Simulation summary

r²SCAN+rVV10 run on otherwise clean GaAs(001)-c(4×4)α, reaction C2H5* + H* → C2H6(g) (recombinative desorption) at the two atoms of one dimer (Ga-C2H5 and As-H), at the center dimer of a dimer block, 1.28 nm² supercell (remark: the surface rearranged as it relaxed) finished: E_ZPE(TS) − E_ZPE(initial state) = -0.06 eV, change in zero-point energy on reaction to the separated products = 0.06 eV
RPBE on r²SCAN geometries run on amorphous NbN with one added In atom, largest-void insertion with ionic relaxation, mean of the per-site values (remark: not checked against measurements; a learned potential made the glass; an estimate, as the glass settled further at some sites; the glass settled further at some sites) finished: heat of solution relative to bulk In = 2.04 eV